{"formula": "titanium telluride TiTe5", "sg": "Cmcm", "xc": "r2SCAN+rVV10", "remark": "only rough, in a semimetal", "plasma frequency anisotropy ωp,mid/ωp,max along the principal axes": 0.94}
{"formula": "bismuth copper sulfide BiCuS", "sg": "P1", "xc": "DFT (r2SCAN)", "remark": "only rough, in a semimetal", "plasma frequency anisotropy ωp,mid/ωp,max along the principal axes": 0.73}
{"formula": "monoclinic molybdenum(IV) oxide", "xc": "DFT (r2SCAN)", "plasma frequency anisotropy ωp,mid/ωp,max along the principal axes": 0.94, "solar absorption efficiency of a flat surface [%]": 58, "visible light transmission (VLT) at 200 nm film thickness [%]": 2, "Q_LSP (−ε′/ε″) at 555 nm": 0.00, "reflectivity at 555 nm [%]": 19, "variation of reflectance R with polarisation at 555 nm [points]": 7}
{"formula": "osmium iridium aluminum germanide OsIr2Al2Ge5", "sg": "I4/mmm", "xc": "DFT (r2SCAN)", "plasma frequency anisotropy ωp,mid/ωp,max along the principal axes": 0.78, "solar absorption efficiency of a flat surface [%]": 50, "visible light transmission (VLT) at 10 nm film thickness [%]": 37, "Q_LSP (−ε′/ε″) at 633 nm": 0.00, "reflectivity at 633 nm [%]": 43, "variation of reflectance R with polarisation at 633 nm [points]": 4}
{"formula": "Tl3TaS2", "sg": "P-6m2", "xc": "r2SCAN+rVV10", "plasma frequency anisotropy ωp,mid/ωp,max along the principal axes": 1, "solar absorption efficiency of a flat surface [%]": 35, "visible light transmission (VLT) at 10 nm film thickness [%]": 49, "Q_LSP (−ε′/ε″) at 633 nm": 1.08, "reflectivity at 633 nm [%]": 60, "variation of reflectance R with polarisation at 633 nm [points]": 45}
{"formula": "1T-tantalum disulphide", "sg": "P-3m1", "xc": "DFT (r2SCAN)", "plasma frequency anisotropy ωp,mid/ωp,max along the principal axes": 1, "solar absorption efficiency of a flat surface [%]": 55, "visible light transmission (VLT) at 10 nm film thickness [%]": 58, "Q_LSP (−ε′/ε″) at 633 nm": 0.16, "reflectivity at 633 nm [%]": 45, "variation of reflectance R with polarisation at 633 nm [points]": 33}
{"formula": "copper aluminum silicide Cu8Al2Si", "sg": "C2/m", "xc": "DFT (r2SCAN)", "plasma frequency anisotropy ωp,mid/ωp,max along the principal axes": 0.99, "solar absorption efficiency of a flat surface [%]": 27, "visible light transmission (VLT) at 10 nm film thickness [%]": 31, "Q_LSP (−ε′/ε″) at 633 nm": 0.66, "reflectivity at 633 nm [%]": 63, "variation of reflectance R with polarisation at 633 nm [points]": 6}
{"formula": "Sm-Mg-Rh compound Sm4MgRh", "sg": "F-43m", "xc": "DFT (r2SCAN)", "plasma frequency anisotropy ωp,mid/ωp,max along the principal axes": 1, "solar absorption efficiency of a flat surface [%]": 40, "visible light transmission (VLT) at 10 nm film thickness [%]": 22, "Q_LSP (−ε′/ε″) at 633 nm": 0.02, "reflectivity at 633 nm [%]": 56, "variation of reflectance R with polarisation at 633 nm [points]": 0}
{"formula": "Ba2Pd", "sg": "I41/amd", "xc": "DFT (r2SCAN)", "plasma frequency anisotropy ωp,mid/ωp,max along the principal axes": 0.88, "solar absorption efficiency of a flat surface [%]": 51, "visible light transmission (VLT) at 10 nm film thickness [%]": 51, "Q_LSP (−ε′/ε″) at 633 nm": 0.41, "reflectivity at 633 nm [%]": 48, "variation of reflectance R with polarisation at 633 nm [points]": 17}
{"formula": "Mg-Cu-Sn compound MgCuSn", "sg": "P-6m2", "xc": "DFT (r2SCAN)", "plasma frequency anisotropy ωp,mid/ωp,max along the principal axes": 1, "solar absorption efficiency of a flat surface [%]": 39, "visible light transmission (VLT) at 10 nm film thickness [%]": 14, "Q_LSP (−ε′/ε″) at 633 nm": 0.00, "reflectivity at 633 nm [%]": 63, "variation of reflectance R with polarisation at 633 nm [points]": 25}
{"formula": "Sc6N5", "sg": "C2/m", "xc": "DFT (r2SCAN)", "plasma frequency anisotropy ωp,mid/ωp,max along the principal axes": 0.91, "solar absorption efficiency of a flat surface [%]": 68, "visible light transmission (VLT) at 200 nm film thickness [%]": 1, "Q_LSP (−ε′/ε″) at 555 nm": 0.00, "reflectivity at 555 nm [%]": 21, "variation of reflectance R with polarisation at 555 nm [points]": 4}
{"formula": "indium lead telluride In5Pb2Te2", "sg": "P4/nmm", "xc": "DFT (r2SCAN)", "plasma frequency anisotropy ωp,mid/ωp,max along the principal axes": 1, "solar absorption efficiency of a flat surface [%]": 28, "visible light transmission (VLT) at 10 nm film thickness [%]": 10, "Q_LSP (−ε′/ε″) at 250 nm": 2.52, "reflectivity at 250 nm [%]": 76, "variation of reflectance R with polarisation at 250 nm [points]": 2}
{"formula": "Ba3Ge2La2S4", "sg": "R-3m", "xc": "r2SCAN+rVV10", "plasma frequency anisotropy ωp,mid/ωp,max along the principal axes": 1, "solar absorption efficiency of a flat surface [%]": 64, "visible light transmission (VLT) at 200 nm film thickness [%]": 1, "Q_LSP (−ε′/ε″) at 555 nm": 0.00, "reflectivity at 555 nm [%]": 22, "variation of reflectance R with polarisation at 555 nm [points]": 5}
{"formula": "Cu21OTe16", "sg": "Pm", "xc": "DFT (r2SCAN)", "plasma frequency anisotropy ωp,mid/ωp,max along the principal axes": 0.89, "solar absorption efficiency of a flat surface [%]": 52, "visible light transmission (VLT) at 10 nm film thickness [%]": 58, "Q_LSP (−ε′/ε″) at 633 nm": 0.00, "reflectivity at 633 nm [%]": 24, "variation of reflectance R with polarisation at 633 nm [points]": 7}
{"formula": "AsCuGe2Te", "sg": "P2_1/c", "xc": "r2SCAN+rVV10", "plasma frequency anisotropy ωp,mid/ωp,max along the principal axes": 0.70, "solar absorption efficiency of a flat surface [%]": 62, "visible light transmission (VLT) at 10 nm film thickness [%]": 44, "Q_LSP (−ε′/ε″) at 1064 nm": 0.00, "reflectivity at 1064 nm [%]": 38, "variation of reflectance R with polarisation at 1064 nm [points]": 53}
{"formula": "aluminum titanium oxide AlTi2O4", "sg": "Fd-3m", "xc": "DFT (r2SCAN)", "plasma frequency anisotropy ωp,mid/ωp,max along the principal axes": 1, "solar absorption efficiency of a flat surface [%]": 52, "visible light transmission (VLT) at 10 nm film thickness [%]": 79, "Q_LSP (−ε′/ε″) at 633 nm": 1.01, "reflectivity at 633 nm [%]": 55, "imaginary part of the interband dielectric function averaged over 800–2500 nm": 22.0}